Calculated properties

Q: What does rev-vdW-DF2 give for the reaction Hf(NH)F2* → HfNF2* + H* on Hf/N-terminated HfN(100) (remark: the barrier may be too low, as DFT didn't follow the whole path)?
A: The N-H distance in the transition state (breaking bond) is 1.39 Å, the magnitude of the transition state's imaginary frequency (rigid slab) is 1296 cm-1, the net Bader charge on the adsorbate in the transition state is -1.21 e and the zero-point correction to the forward barrier is -0.12 eV.

Task: estimate the rev-vdW-DF2 result for the formation of CH3N* and H* from adsorbed CH3NH on (010)-oriented ScSi with Sc/Si surface termination (Miller indices for c < a < b).
Answer: N-H distance in the transition state (breaking bond) 1.57 Å, magnitude of the transition state's imaginary frequency (rigid slab) 1150 cm-1, net Bader charge on the adsorbate in the transition state -1.25 e and zero-point correction to the forward barrier -0.21 eV

Q: What does rev-vdW-DF2 give for the surface dissociation step CNH2* + * → CNH* + H* on Al/Ru-terminated RuAl(110)?
A: The N-H distance in the transition state (breaking bond) is 1.46 Å, the magnitude of the transition state's imaginary frequency (rigid slab) is 1140 cm-1, the net Bader charge on the adsorbate in the transition state is -0.52 e and the zero-point correction to the forward barrier is -0.20 eV.

Q: What does rev-vdW-DF2 give for the CHNH2* → CHNH* + H* step on a η2-CuAl(001) slab with Al/Cu termination, Miller indices referred to axes b < c < a?
A: The N-H distance in the transition state (breaking bond) is 1.29 Å, the magnitude of the transition state's imaginary frequency (rigid slab) is 1115 cm-1, the net Bader charge on the adsorbate in the transition state is -1.32 e and the zero-point correction to the forward barrier is -0.19 eV.

Q: What does rev-vdW-DF2 give for (CH3)3CNH2* dissociation to (CH3)3CNH* and H* on the Mo(110) surface with 2.3 preadsorbed EtCp ligands per nm² (slab cell with a surface area of 1.75 nm²)?
A: The N-H distance in the transition state (breaking bond) is 1.38 Å, the magnitude of the transition state's imaginary frequency (rigid slab) is 1314 cm-1, the net Bader charge on the adsorbate in the transition state is -0.35 e and the zero-point correction to the forward barrier is -0.19 eV.

Q: What does rev-vdW-DF2 give for the reaction HMe-amd* → Me-amd* + H* on Al/Cu-terminated θ-CuAl2(101) (HMe-amd: N,N'-dimethylacetamidine, Me-amd: N,N'-dimethylacetamidinate)?
A: The N-H distance in the transition state (breaking bond) is 1.41 Å, the magnitude of the transition state's imaginary frequency (rigid slab) is 1065 cm-1, the net Bader charge on the adsorbate in the transition state is -0.73 e and the zero-point correction to the forward barrier is -0.21 eV.

Task: estimate the rev-vdW-DF2 result for H atom transfer from adsorbed CHNH to the Al-terminated Ni2Al3(10-11) surface, leaving HCN*.
Answer: N-H distance in the transition state (breaking bond) 1.65 Å, magnitude of the transition state's imaginary frequency (rigid slab) 1231 cm-1, net Bader charge on the adsorbate in the transition state -2.70 e and zero-point correction to the forward barrier -0.21 eV

Q: What does rev-vdW-DF2 give for the reaction Ta(CH3O)4(NH)* → Ta(CH3OH)(CH3O)3N* on N-terminated ε-TaN(10-11)?
A: The N-H distance in the transition state (breaking bond) is 1.28 Å, the O-H distance in the transition state (forming bond) is 1.24 Å, the magnitude of the transition state's imaginary frequency (rigid slab) is 1082 cm-1, the net Bader charge on the adsorbate in the transition state is -0.87 e and the zero-point correction to the forward barrier is -0.13 eV.